First-principles data

r2SCAN gives an ultrathin sheet of HfSnPtSe₆ an ionization energy of 6.08 eV.